| Crystal | Space group | Case | experimental value | Method | Result |
|---|---|---|---|---|---|
| orthorhombic Co2Ni | Pnma, #62 | u: 4.0, j: 0.44, double counting: fixed, kelvin: 600 | - | PBEsol+DMFT at 600 K with U = 4 eV, J = 0.44 eV and a fixed double counting | minimum of the magnetic-ion character at the VBM and at the CBM (DMFT, 0 if gapless or if the gap is set by a wide band) 0.0 % |
| tetragonal Cs2Pu2O7 | I4/mmm, #139 | - | - | r²SCAN | total magnetic moment per atom 0.00 μB per atom |
| ThGeF8 | Cmcm | - | - | r2SCAN+rVV10 | E_form -3.49 eV atom⁻¹ |
| hexagonal MgPt3B | P-62m, #189 | - | - | r²SCAN | density 14.51 g cm⁻³; cohesive energy 5.58 eV atom⁻¹; DOS at the Fermi level 0.21 per eV per atom |
| monoclinic Hf5N4S4 | P2/m, #10 | - | - | HSE06 | total magnetic moment per atom 0.00 μB per atom |
| orthorhombic LaCo4Ni | Cmmm, #65 | - | - | r²SCAN | E_form -0.03 eV atom⁻¹ |
| monoclinic AuCl | P21/m, #11 | - | - | r2SCAN+D4 | min. optical phonon freq. (Γ point) 15 1/cm; ω_max(Γ) without LO-TO splitting 329 1/cm |
| Mn3W2Br12 | P2/m | - | - | r2SCAN+U+rVV10 | E_form -0.90 eV atom⁻¹ |
| orthorhombic Zr4CdAl2 | Cmmm, #65 | - | - | r²SCAN | atomic volume 20.2 Å3/atom |
| TiMn2Pd3Sb3 | Imm2 | - | - | r2SCAN+rVV10 | E_form -0.54 eV atom⁻¹ |
| tetragonal OsBeSi | P4/nmm, #129 | - | - | r²SCAN | atomic volume 11.6 Å3/atom |
| Li3Al | P63/mmc | no spin | - | r²SCAN | E_form -0.04 eV atom⁻¹ |
| orthorhombic Ni3Pt5O12 | Immm, #71 | - | - | PET-OMat, harmonic (on a structure that the potential relaxed and DFT didn't) | wavenumber of the lowest-lying q = 0 optical phonon computed with an ML potential (negative for an unstable mode) 101 1/cm; maximum phonon frequency at Γ from a machine-learned interatomic potential (no NAC) 744 1/cm; MLIP-predicted frequency of the softest cell-doubling mode (negative for an unstable mode) -42 1/cm; wavenumber of the largest imaginary mode from a machine-learned force field (written as negative, 0 if absent) -42 1/cm; upper limit of the phonon spectrum predicted by an ML potential 760 1/cm |
| monoclinic HoTiO3Cl | C2/m, #12 | - | - | r2SCAN+rVV10 | density 5.64 g cm⁻³; decomposition energy ΔEd (compound minus competing phases) -20 meV/atom |
| PON | R3m | - | - | GGA-PBE | total magnetic moment per atom 0.00 μB per atom |
| triclinic VO(PO4) | P-1, #2 | - | - | r2SCAN+rVV10 | bulk modulus K 60 GPa |
| trigonal AlSb | P-3m1, #164 | - | AlSb (F-43m): formation enthalpy -50.2 kJ/mol | GGA-PBE | E_form -0.05 eV atom⁻¹ |
| tetragonal Tl3ZnBr5 | I4/mcm, #140 | - | - | a fit to the RPA's screening (on r2SCAN's bands) | reciprocal screening length 1.17 Å⁻¹ |
| monoclinic Li3InCl6 | C2/m, #12 | - | - | r2SCAN+rVV10 | total magnetic moment per atom 0.00 μB per atom |
| hexagonal Ti2Cd7B2 | P-6m2, #187 | - | - | r²SCAN | E_form -0.31 eV atom⁻¹ |
| tetragonal La2RuOsGe2 | P-4m2, #115 | - | - | r²SCAN | atomic volume 22.3 Å3/atom |
| PbMo6S8 Chevrel phase | - | - | - | GGA-PBE | total magnetic moment per atom 0.00 μB per atom |
| tetragonal KRuO2F | I41/a, #88 | - | - | r²SCAN | density 4.45 g cm⁻³; cohesive energy 4.33 eV atom⁻¹ |
| hexagonal Sc2O2S | P63/mmc, #194 | - | formation enthalpy -1828 kJ/mol, or -3.789 eV/atom (hexagonal, 298 K) | r2SCAN+rVV10 | E_form -3.39 eV atom⁻¹ |